Simulation summary

1. Tl3VSe4 in I-43m, Tl on Se's site: r²SCAN+rVV10 with HSE06 band edges (2+/1+) double donor level above the valence band 1.08 eV, (2+/1+) double donor level below the conduction band 1.22 eV, (1+/0) donor level above the valence band 2.04 eV, (1+/0) donor level below the conduction band 0.26 eV
2. BaSbO(BO3) in Pnma, point defect Te(Sb): DD-RSH-CAM (1+/1−) transition level above the valence band 3.74 eV, (1+/1−) transition level below the conduction band 2.35 eV, (1−/3−) transition level above the valence band 3.80 eV, (1−/3−) transition level below the conduction band 2.29 eV
3. inverse spinel MgGa2O4 in Imma, point defect Ga(i): r²SCAN with HSE06 band edges (remark: further charges may be stable) (3+/1+) transition level above the valence band 3.60 eV, (3+/1+) transition level below the conduction band 0.95 eV
4. BaHI3O9 in P2_1/c, point defect K(Ba): r²SCAN with HSE06 band edges (0/1−) acceptor level above the valence band 1.13 eV, (0/1−) acceptor level below the conduction band 3.60 eV
5. Sr2ZnBiP in P2_1/m, point defect H(i): DFT-HSE06 (remark: further charges may be stable) (1+/1−) transition level above the valence band 0.10 eV, (1+/1−) transition level below the conduction band 0.74 eV
6. kesterite Cu2ZnGeS4 in I-4, point defect H(i): DFT-HSE06 (1+/1−) transition level above the valence band 1.19 eV, (1+/1−) transition level below the conduction band 0.71 eV
7. BN in F-43m, Mg on B's site next to a vacancy of B: DFT-r2SCAN (remark: Mg_B–v_B can rearrange into a lower defect) (1−/2−) double acceptor level above the valence band 1.96 eV, (2−/3−) triple acceptor level above the valence band 2.35 eV
8. CdZnS2 in Pmc2_1, point defect Li(Zn): DD-RSH-CAM (1+/1−) transition level above the valence band 0.63 eV, (1+/1−) transition level below the conduction band 2.62 eV
9. SiAs4Se8 in F-43m, point defect Al(Si): DFT-HSE06 (0/1−) acceptor level above the valence band 0.01 eV, (0/1−) acceptor level below the conduction band 1.02 eV
10. orthorhombic SiAs2 in Pbam, point defect H(i): DFT-HSE06 (1+/1−) transition level above the valence band 0.85 eV, (1+/1−) transition level below the conduction band 0.65 eV
11. cubic Y2O3 in Ia-3, N on O's site next to a vacancy of O: PBE0 (remark: N_O–v_O(+5) may not be converged) (5+/4+) transition level above the valence band 0.81 eV
12. Ca9CdO10 in C2/m, point defect Co(Cd): DFT-HSE06 (remark: further charges may be stable) (2+/1+) double donor level above the valence band 0.31 eV, (2+/1+) double donor level below the conduction band 4.78 eV, (1+/0) donor level above the valence band 1.13 eV, (1+/0) donor level below the conduction band 3.96 eV, (0/1−) acceptor level above the valence band 4.01 eV, (0/1−) acceptor level below the conduction band 1.08 eV
13. PtS in P4_2/mmc, point defect Li(i): DD-RSH-CAM (1+/0) donor level above the valence band 1.65 eV, (1+/0) donor level below the conduction band 0.02 eV
14. Na4HgP2 in R-3m, point defect Li(Hg): r²SCAN+rVV10 with HSE06 band edges (remark: further charges may be stable) (0/1−) acceptor level above the valence band 0.67 eV, (0/1−) acceptor level below the conduction band 0.92 eV
15. Al7BN8 in Cm, point defect Ta(Al), crystallographic site 4b, atomic coordinates (0.34, 0.24, 0.17): DFT-HSE06 (2+/1+) double donor level above the valence band 3.07 eV, (2+/1+) double donor level below the conduction band 1.98 eV, (1+/0) donor level above the valence band 3.49 eV, (1+/0) donor level below the conduction band 1.56 eV, (0/1−) acceptor level above the valence band 4.17 eV, (0/1−) acceptor level below the conduction band 0.89 eV
16. KZn2(BO3)Cl2 in R32, point defect F(O): DD-RSH-CAM (1+/1−) transition level above the valence band 6.49 eV, (1+/1−) transition level below the conduction band 2.18 eV
17. Ti2Pt2SnSi in Pm, point defect Al(Si), at (0.25, 0, 0.24), Wyckoff 1a: DFT-HSE06 (0/1−) acceptor level above the valence band 0.03 eV, (0/1−) acceptor level below the conduction band 1.41 eV
18. Mg3WO6 in R-3, point defect Mn(Mg): r²SCAN with HSE06 band edges (remark: further charges may be stable) (2+/1+) double donor level above the valence band 2.17 eV, (2+/1+) double donor level below the conduction band 2.64 eV, (1+/0) donor level above the valence band 2.70 eV, (1+/0) donor level below the conduction band 2.10 eV
19. YMoB4 in Pbam, interstitial H: DFT-HSE06 (1+/0) donor level above the valence band 0.53 eV, (1+/0) donor level below the conduction band 0.00 eV
20. HfW2O8 in P213, V on Hf's site: DFT-HSE06 (1+/0) donor level above the valence band 1.72 eV, (1+/0) donor level below the conduction band 3.71 eV, (0/1−) acceptor level above the valence band 2.75 eV, (0/1−) acceptor level below the conduction band 2.69 eV, (1−/2−) double acceptor level above the valence band 4.70 eV, (1−/2−) double acceptor level below the conduction band 0.74 eV
21. IrSbP in P21/c, C on P's site: r²SCAN with HSE06 band edges (remark: further charges may be stable) (0/1−) acceptor level above the valence band 0.01 eV, (0/1−) acceptor level below the conduction band 1.45 eV
22. wittichenite (BiCu3S3), point defect Sn(Bi): r²SCAN with HSE06 band edges (0/1−) acceptor level above the valence band 0.07 eV, (0/1−) acceptor level below the conduction band 1.64 eV
23. Hg4SeS3 in Pmn21, S vacancy, site 4b at 0.25 0.33 0.11: r²SCAN+rVV10 with HSE06 band edges (remark: further charges may be stable) (2+/1+) double donor level above the valence band 0.30 eV, (2+/1+) double donor level below the conduction band 0.01 eV, (1+/0) donor level above the valence band 0.30 eV, (1+/0) donor level below the conduction band 0.00 eV
24. M-YTaO4 in C2/c, point defect Zr(Y): DFT-HSE06 (1+/0) donor level above the valence band 5.03 eV, (1+/0) donor level below the conduction band 0.69 eV, (0/1−) acceptor level above the valence band 5.34 eV, (0/1−) acceptor level below the conduction band 0.38 eV